* gas-phase dissociation ScCl2(NHtBu)⁺ (rearranged) → ScCl(NHtBu)⁺ + Cl: ωB97M-V//ωB97X-D3(BJ) (remark: not checked against measurements) dissociation energy (T = 0 K) 2.83 eV
* gas-phase dissociation MnCp(CO)(CNMe)⁻ → MnCp(CO)⁻ + CNMe, CNMe: methyl isocyanide: ωB97M-V//ωB97X-D3(BJ) (remark: not checked against measurements; spin-contaminated) dissociation energy (T = 0 K) 1.37 eV
* the gas-phase dissociation MgCpCl⁻ → MgCp + Cl⁻: ωB97M-V//ωB97X-D3(BJ) (remark: not checked against measurements) dissociation energy (T = 0 K) 1.60 eV
* the gas-phase dissociation Cr(CO)5(SMe2)⁺ → Cr(CO)5⁺ + Me2S: ωB97M-V//ωB97X-D3(BJ) (remark: not checked against measurements; far from the other functionals; the double hybrid and the other functionals disagree; a ground state's spin is unsure) dissociation energy (T = 0 K) 1.91 eV